Crystal & Symmetry & System & Functional & Remark & Result \\
\hline
tetragonal Fe$_5$Cr$_2$(001) & I4/mmm, tetragonal & film 9.6 angstroms in thickness & r²SCAN & - & electronic DOS in a window of about ±0.2 eV centered on the Fermi energy 0.746 states/eV per atom; degree of spin polarisation around E$_F$ 45.55 % \\
trigonal KAsSeO$_6$ & P312, trigonal & - & PBEsol & - & incompressibility 68 GPa \\
Sr3Mg3Ga8 & C2/m & neutral Sr vacancy (site 1 of 2), 28-atom cell, from the pure elements & LDA & doubtful: it includes the strain energy of another functional's geometry & E$_{form}$ 3.14 eV \\
tetragonal SnAlSc$_6$ & P4/mmm, tetragonal & - & BLYP & - & electronic DOS in a window of about ±0.4 eV centered on the Fermi energy 1.464 states/eV per atom \\
trigonal palladium silicide & P31m, trigonal & Sc substitutional on Pd ($\mathrm{Sc_{Pd}}$) (4-fold site), on 1 of 18 sublattice sites & r2SCAN-L & - & electronic DOS in a window of about ±0.4 eV centered on the Fermi energy 0.258 states/eV per atom \\
orthorhombic GaMg$_2$SbN$_4$ & Pmn2$_1$, orthorhombic & Hg substitutional on Ga ($\mathrm{Hg_{Ga}}$), on 1 of 4 sublattice sites & PBEsol+U & - & total spin magnetic moment of the cell 0.999 Bohr magnetons; largest single-site spin moment (m$_{max}$) 0.276 Bohr magnetons \\
CoPtNi2Al2 & P4mm & - & HSE06 & doubtful: it includes the strain energy of another functional's geometry & E$_{form}$ -0.50 eV/atom \\
zinc blende ZnO & - & Pb substitutional on Zn ($\mathrm{Pb_{Zn}}$), on 1 of 16 sublattice sites & r²SCAN & - & a 4.607 Å; avg. dopant–NN distance (4 neighbors) 2.315 Å; per-atom volume change ΔV/V$_0$ 3.641 % \\
HgZnTe2 & P1 & neutral Zn interstitial, 24-atom cell, from the pure elements & PET-MAD-S 1.6 (machine-learned potential) & - & E$_{form}$ 0.69 eV \\
orthorhombic NiGe & Pnma & (001) surface, 8.6 Å film & PBEsol & - & WF 4.55 eV \\
platinum silicide & - & film, in (110) orientation,, approximately 8 Å thick, with Al on the outermost Si sites & PBEsol & - & electronic DOS in a window of about ±0.2 eV centered on the Fermi energy 0.374 states/eV per atom \\
CsTlTeSe2 & C2/m & (010) surface, 8.1 Å film & r2SCAN+rVV10 & - & surface energy γ 0.33 J m⁻² \\
cubic Al$_{16}$Pt$_7$Ti$_6$ & Fm-3m, cubic & Nb substitutional on Ti ($\mathrm{Nb_{Ti}}$), on 1 of 6 sublattice sites & MACE-MPA-0 (machine-learned potential) & - & energy of substitution 0.16 eV \\
monoclinic AgYSSe & P2$_1$, monoclinic & - & N12-SX & - & computed band gap 1.95 eV \\
rhombohedral Co$_9$Zr$_2$Y & R3m, rhombohedral & neutral Y-on-Co antisite ($\mathrm{Y_{Co}}$) (site 5 of 5), 36-atom simulation cell & r²SCAN & - & electronic DOS in a window of about ±0.4 eV centered on the Fermi energy 0.981 states/eV per atom; degree of spin polarisation around E$_F$ -42.70 %; total spin magnetic moment of the cell 31.95 Bohr magnetons; largest single-site spin moment (m$_{max}$) 1.741 Bohr magnetons \\
Fe4CoPt3 & C2/m & Ag substituting for Pt (next to 4 Co and 8 Fe), 1 in 12 & HSE06 & doubtful: the cells may differ in a second way, such as a distortion that only some of them made, so their differences needn't come from the stated change & electronic DOS in a window of about ±0.4 eV centered on the Fermi energy 0.228 states/eV per atom; degree of spin polarisation around E$_F$ -12.76 %; total spin magnetic moment of the cell 65.35 Bohr magnetons; largest single-site spin moment (m$_{max}$) 3.576 Bohr magnetons \\
tetragonal AlBa$_3$O$_5$ & I4/mcm, tetragonal & Y substitutional on Ba ($\mathrm{Y_{Ba}}$) (10-fold site), on 1 of 24 sublattice sites & HSE06 & - & energy of substitution -3.68 eV \\
NbVMo3 & Cmcm & (001) surface, 6.6 Å film & HSE06 & - & electronic DOS in a window of about ±0.2 eV centered on the Fermi energy 0.780 states/eV per atom \\
orthorhombic TaZn$_2$N$_3$(100) & Cmc2$_1$, orthorhombic & film 9.7 angstroms in thickness & PBEsol & - & surface energy γ 1.06 J m⁻² \\
PdGaO2 & P63/mmc & - & PBEsol & - & E$_{form}$ -1.32 eV/atom \\
monoclinic Cu$_3$Pd$_2$ & C2/m, monoclinic & neutral interstitial O atom ($\mathrm{O_{i}}$), 30-atom simulation cell & HSE06 & - & electronic DOS in a window of about ±0.4 eV centered on the Fermi energy 0.205 states/eV per atom \\
tetragonal In$_4$IrSc$_5$ & P4/mmm, tetragonal & - & PBEsol & - & average volume per atom 20.6 Å3/atom \\
hexagonal Ni$_2$Nb(10-10) & P6$_3$/mmc, hexagonal & film 4.1 angstroms in thickness & BEEF-vdW & - & electronic DOS in a window of about ±0.2 eV centered on the Fermi energy 1.514 states/eV per atom \\
orthorhombic Sc$_2$O$_2$ClBr & Pmm2, orthorhombic & 2D sheet, 2L & r2SCAN+D3(BJ) & - & cleavage energy 0.24 J m⁻² \\